First-principles data

r²SCAN+D3(BJ) gives the Mo2Zn (10-10) surface [P-3m1, No. 164] (15.3 Å thin film) a work function of 3.9 eV.

HISS predicts that the Mg5Y (101) surface [P4/mmm, No. 123] (13.3 Å thin film) has a theoretical band gap of 0.0 eV.

r²SCAN gives ruthenium incorporated on the zinc sublattice in trirutile zinc tantalate (1 in every 4 substituted) a substitution energy of 2.5 eV.

OFR2 predicts that antimony incorporated on the arsenic sublattice (site 2 of 3) in InGa6As7 [R3, No. 146] (1 in every 14 substituted) (remark: doubtful: it includes the strain energy of another functional's geometry) has a substitution energy of 0.6 eV.

PET-OMat-S (machine-learned potential) gives HfTiNiSi3 [Pm, No. 6] a volume of 15 Å³ per atom.

HSE predicts that Sr2RhCoSi2 [P-4m2, No. 115] has an elastic constant C33 of 30.26 GPa, an elastic constant C44 of 17.32 GPa and a Poisson's ratio (Hill average) of 0.190.

r²SCAN predicts that Sc4RhNi2 [R-3m, No. 166] has a density of states within about 0.4 eV of the Fermi level of 0.583 states/eV per atom.

GGA-PBEsol gives Sc2SbS [R3m, No. 160] an elastic Debye temperature of 324.4 K.

r²SCAN+D3(BJ)-ATM gives SrCa5O6 [C2/m, No. 12] a hole mass (harmonic mean over directions) of 0.888 m_e.

DFT-LDA predicts that Cd2OS [Cm, No. 8] (remark: doubtful: it includes the strain energy of another functional's geometry) has a formation energy of -0.8 eV per atom.

r²SCAN predicts that a neutral manganese antisite on the cobalt site (next to 2 Co, 4 Mn and 6 Ni) in Mn3Co4Ni5 [Amm2, No. 38] (periodic cell with 24 atoms) has a density of states within about 0.4 eV of the Fermi level of 0.651 states/eV per atom, a spin polarisation near the Fermi level of -42.63 %, a net spin moment of the cell of 44.5 μB and a largest spin moment on one atom of 3.632 μB.

MACE-MPA-0 (machine-learned potential) predicts that tantalum incorporated on the cobalt sublattice in CsCl-type cobalt monosilicide [Pm-3m, No. 221] (1 in every 16 substituted) has a substitution energy of 1.5 eV.

HSE predicts that fluorine incorporated on the oxygen sublattice (next to 4 V) in V2Si2O7 [Fd-3m, No. 227] (1 in every 28 substituted) has a net spin moment of the cell of 17 μB and a largest spin moment on one atom of 1.849 μB.

HISS gives a (010) thin film of Tl4InI5 (around 10 Å in thickness) an ionization potential of 5.4 eV.

HSE gives the CuAl2-type dichromium boride (101) surface (8.1 Å thin film) a density of states within about 0.2 eV of the Fermi level of 0.525 states/eV per atom.

r²SCAN gives a neutral germanium vacancy defect (next to 3 Co and 7 Ni) in CoNiGe [Pmc21, No. 26] (periodic cell with 24 atoms) a density of states within about 0.4 eV of the Fermi level of 0.613 states/eV per atom, a spin polarisation near the Fermi level of -33.38 %, a net spin moment of the cell of 10.25 μB and a largest spin moment on one atom of 1.640 μB.

SCAN0 gives Mg3CdAsSe2I [P1, No. 1] (remark: doubtful: it includes the strain energy of another functional's geometry) an energy of mixing from Cd4AsSe2I and Mg4AsSe2I in the I-4 structure of -5.665 meV/atom.

r²SCAN+rVV10 predicts that La2Zn3MnGe4 [P-4m2, No. 115] has a density of states within about 0.4 eV of the Fermi level of 0.338 states/eV per atom, a spin polarisation near the Fermi level of -41.07 % and a largest spin moment on one atom of 3.922 μB.

SevenNet-l3i5+D3(BJ) (machine-learned potential) gives rhodium incorporated on the titanium sublattice in titania-II (1 in every 8 substituted) a substitution energy of 7.4 eV.

HSEsol predicts that a neutral O interstitial in AuAg7 [Fm-3m] (32-atom cell) (remark: doubtful) has a density of states within about 0.4 eV of the Fermi level of 0.240 states/eV per atom.

GGA-PBEsol gives Ca substituting for La (next to 4 Fe and 10 Sn) in La3Fe2Sn7 [P2/m] (1 in 6) a density of states within about 0.4 eV of the Fermi level of 0.743 states/eV per atom, a spin polarisation near the Fermi level of -17.72 %, a net spin moment of the cell of 4.217 μB and a largest spin moment on one atom of 1.204 μB.

r²SCAN gives a neutral scandium vacancy defect in ScZnIn [P63mc, No. 186] (periodic cell with 36 atoms) a mean outward shift of the defect site's first shell of neighbours of -0.033 Å and a largest shift of a host atom of 0.132 Å.

GGA-PBEsol predicts that a neutral carbon interstitial in Nb3Ru [Fm-3m, No. 225] (32-atom host supercell, chemical potentials taken from the elemental phases) has a formation energy of 0.7 eV.

GGA-PBEsol predicts that the V2ZnN (11-20) surface [R-3m, No. 166] (5.7 Å thin film) has a theoretical band gap of 0.0 eV.